Formula & Space group & System & Method & Remark & Work function [eV] \\
\hline
Ti6CSb2 & Fm-3m, #225 & (111) surface, 19.1 Å film & PBEsol & - & 4.04 \\
Ti2WCo3Ge3 & Amm2 & (010) surface, 5.2 Å film & PBEsol & - & 4.03 \\
Hf2C & Fd-3m, #227 & (110) surface, 8.1 Å film & r2SCAN+SOC & - & 3.41 \\
Co2Ni2InSb & P-6m2, #187 & (11-20) surface, 4.2 Å film & r²SCAN & not the ground state; doubtful & 4.44 \\
Sc3Zr2Co2 & - & (001) film, about 15 Å thick (on the ordered crystal's own axes), with Lu for the outermost Sc & MS-PBEl & - & 2.54 \\
ZrMoTe4 & Cm & sheet, 1 layer & r²SCAN & - & 5.35 \\
SrCu3 & P6_3/mmc, #194 & (11-20) surface, 10.4 Å film & HISS & - & 3.11 \\
Ti2IrSi2 & C2/m, #12 & (010) surface, 5.8 Å film & HSE06 & - & 4.51 \\
Hf3TaNb2C6 & C2/m, #12 & (010) surface, 9.6 Å film & rev-vdW-DF2 & - & 3.93 \\
WFePt2 & P4/mmm, #123 & (110) surface, 3.8 Å film & r²SCAN & - & 4.81 \\
PdPtSb2 & P-3m1, #164 & (10-10) surface, 3.6 Å film & rev-vdW-DF2 & - & 5.11 \\
Ag8Zn2Ga & - & film with its surfaces parallel to the (001) planes, about 12 Å thick (on the ordered crystal's own axes), with Au for the outermost Ag & HSE06 & - & 4.38 \\
NbW2Mo & F-43m, #216 & (110) surface, 11.2 Å film & TASK & - & 4.26 \\
NbPdSi & Pnma, #62 & (110) surface, 9.7 Å film & PBEsol & - & 4.29 \\
InBiO4 & Cmmm, #65 & (100) surface, 10.2 Å film & r²SCAN & - & 7.42 \\
CaPd4Bi2 & P42/mnm & (100) surface, 12.0 Å film & WC & - & 3.37 \\
MgGa2 & - & film with its surfaces parallel to the (0001) planes, about 10 Å thick, with Al for the outermost Ga & rVV10 & - & 4.34 \\
Fe2Pt2Ni3 & C2/m, #12 & (100) surface, 8.1 Å film & PBEsol & - & 4.66 \\
PtNi2B & Cmcm, #63 & (010) surface, 8.3 Å film & r²SCAN & - & 5.24 \\
Ca3Ni2Ga3 & C2/m, #12 & (010) surface, 8.2 Å film & HSE06 & - & 2.60 \\
BaSr2Cu & R-3m, #166 & (11-20) surface, 4.3 Å film & HSE06 & - & 2.50 \\
LaTa2Ru3 & P4/mmm & (110) surface, 4.4 Å film & HSE06 & - & 3.77 \\
InSnSb & P3m1, #156 & (11-20) surface, 4.3 Å film & LDA & - & 4.35 \\
Sc2Ni6Si & P-3m1, #164 & (0001) surface, 5.3 Å film & HSE06 & doubtful & 4.48 \\
La3AlO & Cmcm, #63 & (100) surface, 7.6 Å film & PBEsol & - & 2.19 \\
AgAl7 & R-3m, #166 & (11-20) surface, 4.3 Å film & LDA & - & 4.35 \\
Rb2VCl3F & Immm, #71 & (100) surface, 6.3 Å film & PBEsol & not the ground state & 2.23 \\
La2IrGe & - & film with its surfaces parallel to the (100) planes, about 11 Å thick (on the ordered crystal's own axes) & PBEsol & - & 3.31 \\
YZrN2 & R-3m, #166 & (11-20) surface, 13.2 Å film & PBEsol & - & 2.30 \\
PtPd2Cu & Cmcm, #63 & (110) surface, 10.8 Å film & vdW-DF2 & - & 5.44 \\
TiMoVO6 & P4_2nm, #102 & (100) surface, 4.7 Å film & r²SCAN & - & 5.00 \\
MgLa2Zn & P4/mmm & (110) surface, 10.7 Å film & HSE06 & - & 2.79 \\